First-principles data

Calculations on Li3PO2F4 in Ama2, orthorhombic (compare: mixture) with PBEsol against the same mixture yield a PBEsol energy relative to the mixture of competing phases of 53 meV per atom.

Calculations on CsSbTeO6 in Imma, orthorhombic with r2SCAN yield a bulk modulus B of 131 GPa.

With r²SCAN+rVV10, we obtain for CuNbN2 in R-3m a formation enthalpy of -0.62 eV/atom.

With diffusion Monte Carlo on cohesion (with LDA's fixed nodes, against r²SCAN), we obtain for orthorhombic NaClO4 a diffusion Monte Carlo correction to the cohesive energy of -0.15 eV/atom.

Calculations on K4ZnAs2 in R-3m with DD-r²SCANH with spin-orbit coupling yield a calculated E_gap of 2.04 eV.

With r²SCAN+rVV10, we obtain for NiBi2 in Pnma a formation enthalpy of 0.01 eV/atom.

Calculations on the Eu-Pt-Al-Sn compound EuPtAlSn in Cmc21, orthorhombic with r2SCAN yield a formation enthalpy of -0.89 eV/atom.

With PBE, we obtain for lithium boride (LiB) in P63/mmc, hexagonal a formation enthalpy of -0.16 eV/atom.

With r2SCAN, we obtain for tantalum chromium rhenium boride (TaCrReB6) in P3m1, trigonal (no spin) a formation enthalpy of -0.46 eV/atom.

With r2SCAN, we obtain for Mn4PdAu in P4/mmm a calculated E_gap of 0.00 eV.

With r²SCAN+rVV10, we obtain for sodium lithium actinium phosphide (NaLi2Ac3P4) in R-3m, rhombohedral a calculated E_gap of 0.59 eV.

With r²SCAN+rVV10, we obtain for TaO2Cl in Imm2, orthorhombic a calculated minimum direct band gap of 2.85 eV.

With r2SCAN, we obtain for TiTeBr in Pm an average volume per atom of 28.6 Å3/atom.

Calculations on copper zirconium sulfide (CuZr3S6) in Cm, monoclinic with r2SCAN yield a calculated E_gap of 0.00 eV.

Calculations on the Rb-Au-Sn compound Rb3Au3Sn2 in R-3m, rhombohedral with r2SCAN yield a formation enthalpy of -0.34 eV/atom.

With r2SCAN, we obtain for thorium platinum germanide (ThPtGe) in F-43m, cubic a density of 11.43 g cm⁻³ and an energy of cohesion of 6.25 eV/atom.